compound	case	functional	remark	dopant segregation energy E_seg referenced to the film's middle layers (negative when segregation is favoured) [eV per Y]
free-standing (101) slab of tetragonal (P42/nmc) Hf0.5Zr0.5O2 with 6 cation layers	indexed on a 3.6 × 3.6 × 5.2 Å cell, Hf and Zr in alternate planes, 1×2 cell, bare, doped with 2 Y for Hf and 1 O vacancy per 90 Å² cell, dopants in the outermost cation layer at the face with the lower vacuum level before doping	r²SCAN on r²SCAN+rVV10 geometries	the same calculation in r2SCAN+rVV10 missed its lab check; the doped film is only metastable	-0.806